DFT results

Zn4Bi2O (I4/mmm)
functional: MACE-MPA-0 (machine-learned potential)
enthalpy of formation: -0.22 eV/atom

In$_{5}$BP$_{3}$Sb$_{3}$ (P3m1, no. 156)
functional: SevenNet-0 (machine-learned potential)
enthalpy of formation: 0.02 eV/atom

SiSe (P6$_{3}$mc, no. 186)
functional: HSE06
remark: doubtful: it includes the strain energy of another functional's geometry
enthalpy of formation: 0.31 eV/atom

TaNi$_{2}$Pd (Pmmn, no. 59)
functional: r2SCAN
enthalpy of formation: -0.32 eV/atom

ordered MgAs$_{0.5}$Sb$_{1.5}$ (Cmc2$_{1}$, no. 36)
functional: SevenNet-l3i5 (machine-learned potential)
enthalpy of formation: -0.03 eV/atom

WMo$_{2}$TiSe$_{8}$ (P3m1, no. 156)
functional: SevenNet-0 (machine-learned potential)
remark: doubtful: it includes the strain energy of another functional's geometry
enthalpy of formation: -0.78 eV/atom

Ga7P6Sb (R3m)
functional: r2SCAN
enthalpy of formation: -0.43 eV/atom

LaGdH$_{2}$I$_{4}$ (C2/m, no. 12)
functional: rVV10
enthalpy of formation: -1.54 eV/atom

MnMoP$_{2}$ (P6$_{3}$/mmc, no. 194)
functional: WC
remark: doubtful: it includes the strain energy of another functional's geometry
enthalpy of formation: -0.66 eV/atom

YSb$_{2}$O$_{4}$Cl (P4/mmm, no. 123)
functional: MACE-MPA-0 (machine-learned potential)
enthalpy of formation: -2.17 eV/atom

Ti2MoGe2Si4 (C222)
functional: LDA
remark: doubtful: it includes the strain energy of another functional's geometry
enthalpy of formation: -0.55 eV/atom

Pb$_{7}$S$_{6}$Se (R$\bar{3}$, no. 148)
functional: mBEEF
remark: doubtful: it includes the strain energy of another functional's geometry
enthalpy of formation: -0.55 eV/atom

Ba$_{2}$CPNIBr (Pm, no. 6)
functional: r2SCAN
enthalpy of formation: -1.44 eV/atom

TaPt$_{4}$S$_{7}$Se$_{3}$ (P3m1, no. 156)
functional: MS0
remark: doubtful: it includes the strain energy of another functional's geometry
enthalpy of formation: -0.46 eV/atom

MnIr$_{2}$Zn (Fm$\bar{3}$m, no. 225)
functional: r2SCAN
remark: not the ground state
enthalpy of formation: -0.32 eV/atom

FeCo$_{2}$B$_{4}$ (Immm, no. 71)
functional: PET-OMat-S (machine-learned potential)
enthalpy of formation: -0.25 eV/atom

Ag$_{8}$Pb (I4/mmm, no. 139)
functional: SOGGA11
enthalpy of formation: 0.01 eV/atom

MgGe$_{3}$S$_{2}$Se$_{2}$ (R$\bar{3}$m, no. 166)
functional: SevenNet-l3i5 (machine-learned potential)
enthalpy of formation: -0.47 eV/atom

TiNb$_{2}$Ge (Cmcm, no. 63)
functional: AM05
remark: doubtful: it includes the strain energy of another functional's geometry
enthalpy of formation: -0.30 eV/atom

CaCu2Sn2 (Cmcm)
functional: r2SCAN
enthalpy of formation: -0.30 eV/atom

AgAl$_{2}$S$_{4}$ (P$\bar{4}$2m, no. 111)
functional: LDA
enthalpy of formation: -0.86 eV/atom

IrCu$_{6}$ (R$\bar{3}$m, no. 166)
functional: SevenNet-l3i5 (machine-learned potential)
enthalpy of formation: 0.05 eV/atom

BaLi$_{2}$O$_{2}$ (I4$_{1}$/amd, no. 141)
functional: r2SCAN
enthalpy of formation: -2.15 eV/atom

TiPt (R-3m)
functional: SevenNet-l3i5 (machine-learned potential)
enthalpy of formation: -0.67 eV/atom

HfZrTiN3 (P2/m)
functional: LAK
remark: doubtful: it includes the strain energy of another functional's geometry
enthalpy of formation: -1.79 eV/atom

Sn$_{4}$N (Cmce, no. 64)
functional: MACE-MPA-0 (machine-learned potential)
enthalpy of formation: 0.38 eV/atom

CoPtNi$_{4}$ (C2/m, no. 12)
functional: OFR2
remark: doubtful: it includes the strain energy of another functional's geometry
enthalpy of formation: -0.05 eV/atom

W$_{2}$TiSe$_{4}$Te$_{2}$ (P3m1, no. 156)
functional: HSE06
remark: doubtful: it includes the strain energy of another functional's geometry
enthalpy of formation: -0.57 eV/atom

ordered In$_{0.5}$Ga$_{0.5}$As (Fd$\bar{3}$m, no. 227)
functional: PET-OMat-S (machine-learned potential)
enthalpy of formation: -0.01 eV/atom

TaTi2Se4Te2 (P3m1)
functional: MACE-MPA-0 (machine-learned potential)
remark: doubtful: it includes the strain energy of another functional's geometry
enthalpy of formation: -0.79 eV/atom

ordered Ta$_{0.75}$Nb$_{0.25}$ (Cmcm, no. 63)
functional: PET-MAD-S 1.6 (machine-learned potential)
enthalpy of formation: 0.00 eV/atom

HfCo$_{5}$ (F$\bar{4}$3m, no. 216)
functional: PBEsol
enthalpy of formation: -0.16 eV/atom